First-principles data

formula  system  functional  remark  result
the aqueous cleavage of the Si-Si bond of SiH2(OH)-Si(SiH3)(GeH3)2 (a cluster model of SiGe) by water  3 further explicit waters, in pure water, direct path with no adduct  ωB97M-V/C-PCM//B3LYP-D4  this method missed its lab check  Gibbs energy of the reactant complex relative to the separated reactants (25 °C) 26.1 kJ/mol; Gibbs energy of the first transition state relative to the separated reactants (Si-O forms, Si-Si breaks and 2 H transfers, 25 °C) 89.1 kJ/mol; Gibbs energy of the intermediate relative to the separated reactants (with the bond broken and a new group on the center, 25 °C) 60.8 kJ/mol; Gibbs energy of the second transition state relative to the separated reactants (H transfer, 25 °C) 59.0 kJ/mol; Gibbs energy of the product complex relative to the separated reactants (25 °C) -65.7 kJ/mol
aqueous reaction of [B(OH)<sub>3</sub>-F]⁻ with H2O, aided by HF, that breaks the B–F bond  3 additional explicit water molecules, 1 M etchant, dissociative pathway  ωB97M-V/SMD//B3LYP-D4  this method missed its lab check  Gibbs energy of the reactant complex relative to the separated reactants (25 °C) 7.1 kJ/mol; Gibbs energy of the first transition state relative to the separated reactants (B-F breaks and H transfer, 25 °C) 34.8 kJ/mol; Gibbs energy of the first intermediate relative to the separated reactants (with the bond broken and nothing in its place, 25 °C) -2.3 kJ/mol; Gibbs energy of the second transition state relative to the separated reactants (2 H transfers, 25 °C) 31.3 kJ/mol; Gibbs energy of the second intermediate relative to the separated reactants (with the bond broken and nothing in its place, 25 °C) -3.9 kJ/mol; Gibbs energy of the third transition state relative to the separated reactants (B-O forms, 25 °C) 30.2 kJ/mol
NH<sub>3</sub>-mediated Si–N bond cleavage in the Si(NH<sub>2</sub>)<sub>2</sub>(OH)-NHSiH<sub>3</sub> cluster model of SiN_x in water  3 added explicit waters, c(etchant) = 1 mol/L, along the associative path  r²SCAN-D4/SMD//B3LYP-D4  this method missed its lab check  Gibbs energy of the reactant complex relative to the separated reactants (25 °C) 10.9 kJ/mol; Gibbs energy of the first transition state relative to the separated reactants (Si-N forms, 25 °C) 51.1 kJ/mol; Gibbs energy of the first intermediate relative to the separated reactants (adduct, 25 °C) 44.5 kJ/mol; Gibbs energy of the second transition state relative to the separated reactants (H transfer, 25 °C) 74.6 kJ/mol; Gibbs energy of the second intermediate relative to the separated reactants (adduct, 25 °C) 77.8 kJ/mol; Gibbs energy of the third intermediate relative to the separated reactants (adduct, 25 °C) 67.1 kJ/mol
aqueous cleavage of the Si-F bond of Si(OSiH3)(OH)2-F (a cluster model of fluorinated SiO2) by water  associative pathway in pure water, 3 extra explicit H2O  r²SCAN-D4/SMD//B3LYP-D4  this method missed its lab check  Gibbs energy of the reactant complex relative to the separated reactants (25 °C) 3.1 kJ/mol; Gibbs energy of the first transition state relative to the separated reactants (Si-O forms, 25 °C) 34.1 kJ/mol; Gibbs energy of the first intermediate relative to the separated reactants (adduct, 25 °C) 24.9 kJ/mol; Gibbs energy of the second transition state relative to the separated reactants (H transfer, 25 °C) 36.0 kJ/mol; Gibbs energy of the second intermediate relative to the separated reactants (adduct, 25 °C) 35.2 kJ/mol; Gibbs energy of the third transition state relative to the separated reactants (Si-F breaks, 25 °C) 62.3 kJ/mol
aqueous-phase Si–O bond scission in the SiO<sub>2</sub> model cluster Si(OH)<sub>2</sub>F-OSi(OH)<sub>3</sub> by H2O with the assistance of H<sub>2</sub>PO<sub>4</sub>⁻  3 added explicit waters, c(etchant) = 1 mol/L, along the associative path  ωB97M-V/C-PCM//B3LYP-D4  this method missed its lab check  Gibbs energy of the reactant complex relative to the separated reactants (25 °C) -28.4 kJ/mol; Gibbs energy of the first transition state relative to the separated reactants (Si-O forms, 25 °C) 18.6 kJ/mol; Gibbs energy of the first intermediate relative to the separated reactants (adduct, 25 °C) 6.8 kJ/mol; Gibbs energy of the second intermediate relative to the separated reactants (adduct, 25 °C) 16.7 kJ/mol; Gibbs energy of the third transition state relative to the separated reactants (H transfer, 25 °C) 40.4 kJ/mol; Gibbs energy of the third intermediate relative to the separated reactants (adduct, 25 °C) 30.1 kJ/mol
water attack on cluster-modeled InP (In(OH)<sub>2</sub>(H<sub>2</sub>O)-PH<sub>2</sub>) with In-P bond rupture in aqueous solution  no further explicit waters, etchant at 1 mol/L, hydrolysis  ωB97M-V/C-PCM//B3LYP-D4  this method missed its lab check; includes the metal's uptake of water; the metal may hold too few waters  Gibbs energy of the reactant complex relative to the separated reactants (25 °C) -1.4 kJ/mol; Gibbs energy of the transition state relative to the separated reactants (In-O forms, In-P breaks and H transfer, 25 °C) 134.6 kJ/mol; Gibbs energy of the product complex relative to the separated reactants (25 °C) 50.1 kJ/mol
breaking of the Si-N bond by HF<sub>2</sub>⁻(aq) in SiN_x modeled as the cluster Si(NHSiH<sub>3</sub>)<sub>2</sub>(OH)-NHSiH<sub>3</sub>  3 added explicit waters, c(etchant) = 1 mol/L, along the associative path  LC-ωPBE-D3(BJ)/SMD//B3LYP-D4  this method missed its lab check  Gibbs energy of the reactant complex relative to the separated reactants (25 °C) 24.7 kJ/mol; Gibbs energy of the first transition state relative to the separated reactants (Si-F forms, 25 °C) 61.3 kJ/mol; Gibbs energy of the first intermediate relative to the separated reactants (adduct, 25 °C) 32.9 kJ/mol; Gibbs energy of the second transition state relative to the separated reactants (2 H transfers, 25 °C) 47.6 kJ/mol; Gibbs energy of the second intermediate relative to the separated reactants (adduct, 25 °C) 3.2 kJ/mol; Gibbs energy of the third transition state relative to the separated reactants (Si-N breaks, 25 °C) 16.7 kJ/mol
the aqueous cleavage of the Y-O bond of Y(OH)2(H2O)-OY(OH)2(H2O) (a cluster model of Y2O3) by water  3 further explicit waters, in pure water, hydrolysis  LC-ωPBE-D3(BJ)/SMD//B3LYP-D4  this method missed its lab check; includes the metal's uptake of water; the metal may hold too few waters; forms with a further bridge, which can be much lower, were left out  Gibbs energy of the reactant complex relative to the separated reactants (25 °C) -40.4 kJ/mol; Gibbs energy of the product complex relative to the separated reactants (25 °C) -5.3 kJ/mol
F⁻-induced Sn–O bond scission in the SnO<sub>2</sub> model cluster Sn(OH)<sub>3</sub>-OSn(OH)<sub>3</sub> in water  3 added explicit waters, c(etchant) = 1 mol/L, via initial addition of the new group to the metal  r²SCAN-D4/SMD//B3LYP-D4  this method missed its lab check; includes the metal's uptake of water; the metal may hold too few waters; forms with a further bridge, which can be much lower, were left out  Gibbs energy of the reactant complex relative to the separated reactants (25 °C) -81.6 kJ/mol; Gibbs energy of the first transition state relative to the separated reactants (Sn-F forms and 2 H transfers, 25 °C) -41.5 kJ/mol; Gibbs energy of the intermediate relative to the separated reactants (with the bond whole and a new group other than water on the metal, 25 °C) -65.5 kJ/mol; Gibbs energy of the second transition state relative to the separated reactants (Sn-O breaks, 25 °C) -59.2 kJ/mol; Gibbs energy of the product complex relative to the separated reactants (25 °C) -89.6 kJ/mol
breaking of the Ga-P bond in a cluster model of GaP, Ga(OH)<sub>2</sub>(H<sub>2</sub>O)-PH<sub>2</sub>, on reaction with OH⁻ in the aqueous phase  no further explicit waters, etchant at 1 mol/L, hydrolysis  r²SCAN-D4/SMD//B3LYP-D4  this method missed its lab check; includes the metal's uptake of water; the metal may hold too few waters; with so few waters the separated reactants lie too high, so the etchant seems too reactive  Gibbs energy of the reactant complex relative to the separated reactants (25 °C) -102.8 kJ/mol; Gibbs energy of the transition state relative to the separated reactants (Ga-O forms, Ga-P breaks and H transfer, 25 °C) -8.7 kJ/mol; Gibbs energy of the product complex relative to the separated reactants (25 °C) -108.9 kJ/mol
breaking of the Si-O bond in a cluster model of SiO<sub>2</sub>, Si(OSiH<sub>3</sub>)<sub>2</sub>F-OSiH<sub>3</sub>, on reaction with H<sub>2</sub>F<sub>3</sub>⁻ in the aqueous phase  3 added explicit waters, c(etchant) = 1 mol/L, along the associative path  ωB97M-V/C-PCM//B3LYP-D4  this method missed its lab check  Gibbs energy of the reactant complex relative to the separated reactants (25 °C) 36.1 kJ/mol; Gibbs energy of the first transition state relative to the separated reactants (Si-F forms and H transfer, 25 °C) 58.8 kJ/mol; Gibbs energy of the intermediate relative to the separated reactants (adduct, 25 °C) 23.0 kJ/mol; Gibbs energy of the second transition state relative to the separated reactants (Si-O breaks and 2 H transfers, 25 °C) 52.0 kJ/mol; Gibbs energy of the product complex relative to the separated reactants (25 °C) 12.4 kJ/mol
the aqueous oxidation of the Si-Si bond of SiH3-SiH3 (a cluster model of silicon) by H2O2 with HF  3 further explicit waters, etchant at 1 mol/L, its parts already together, one-step oxidation  DLPNO-CCSD(T)/CBS//B3LYP-D4 plus ωB97M-V/SMD solvation  this method missed its lab check  Gibbs energy of the reactant complex relative to the separated reactants (25 °C) 28.4 kJ/mol; Gibbs energy of the transition state relative to the separated reactants (2 Si-O bonds form, Si-Si breaks, O-O breaks and 4 H transfers, 25 °C) 133.7 kJ/mol; Gibbs energy of the product complex relative to the separated reactants (25 °C) -487.8 kJ/mol
breaking of the Si-N bond by NH<sub>2</sub>O⁻(aq) in SiN_x modeled as the cluster Si(NH<sub>2</sub>)<sub>3</sub>-N(SiH<sub>3</sub>)<sub>2</sub>  3 added explicit waters, c(etchant) = 1 mol/L, along the associative path  PBE0-D3(BJ)/SMD//B3LYP-D4  this method missed its lab check  Gibbs energy of the reactant complex relative to the separated reactants (25 °C) 16.9 kJ/mol; Gibbs energy of the first transition state relative to the separated reactants (Si-O forms, 25 °C) 92.1 kJ/mol; Gibbs energy of the intermediate relative to the separated reactants (adduct, 25 °C) 33.8 kJ/mol; Gibbs energy of the second transition state relative to the separated reactants (Si-N breaks, 25 °C) 61.1 kJ/mol; Gibbs energy of the product complex relative to the separated reactants (25 °C) 7.1 kJ/mol
Zn-O bond-breaking reaction between H<sub>3</sub>PO<sub>4</sub> and Zn(OH)(H<sub>2</sub>O)<sub>2</sub>-OGa(OH)<sub>2</sub>(H<sub>2</sub>O) in water (model cluster for oxides of In, Ga, Zn or Sn, including IGZO and ITO)  3 added explicit waters, c(etchant) = 1 mol/L, via initial addition of the new group to the metal  PBE0-D3(BJ)/SMD//B3LYP-D4  this method missed its lab check; includes the metal's uptake of water; the metal may hold too few waters; forms with a further bridge, which can be much lower, were left out  Gibbs energy of the reactant complex relative to the separated reactants (25 °C) -47.4 kJ/mol; Gibbs energy of the first transition state relative to the separated reactants (Zn-O forms, 25 °C) -35.5 kJ/mol; Gibbs energy of the intermediate relative to the separated reactants (with the bond whole and a new group other than water on the metal, 25 °C) -61.7 kJ/mol; Gibbs energy of the second transition state relative to the separated reactants (Zn-O breaks, 25 °C) -53.0 kJ/mol; Gibbs energy of the product complex relative to the separated reactants (25 °C) -58.1 kJ/mol
the aqueous cleavage of the Ga-N bond of [Ga(OH)3-NH2]⁻ (a cluster model of GaN in an alkali) by HCl  3 further explicit waters, etchant at 1 mol/L, its parts already together, a path on which the metal first binds the new group  ωB97M-V/C-PCM//B3LYP-D4  this method missed its lab check; includes the metal's uptake of water; the metal may hold too few waters  Gibbs energy of the reactant complex relative to the separated reactants (25 °C) -115.8 kJ/mol; Gibbs energy of the first transition state relative to the separated reactants (Ga-Cl forms, 25 °C) -110.2 kJ/mol; Gibbs energy of the intermediate relative to the separated reactants (with the bond whole and a new group other than water on the metal, 25 °C) -118.3 kJ/mol; Gibbs energy of the second transition state relative to the separated reactants (Ga-N breaks, 25 °C) -91.2 kJ/mol; Gibbs energy of the product complex relative to the separated reactants (25 °C) -105.8 kJ/mol
aqueous cleavage of the Ge-N bond of Ge(OH)3-NHGeH3 (a cluster model of germanium oxynitride) by HF with H3O⁺  1 M pre-complexed etchant, +3 explicit H2O, associative route  ωB97M-V/C-PCM//B3LYP-D4  this method missed its lab check  Gibbs energy of the reactant complex relative to the separated reactants (25 °C) -11.1 kJ/mol; Gibbs energy of the first transition state relative to the separated reactants (Ge-F forms and H transfer, 25 °C) -20.1 kJ/mol; Gibbs energy of the intermediate relative to the separated reactants (adduct, 25 °C) -44.2 kJ/mol; Gibbs energy of the second transition state relative to the separated reactants (Ge-N breaks, 25 °C) 17.5 kJ/mol; Gibbs energy of the product complex relative to the separated reactants (25 °C) -62.1 kJ/mol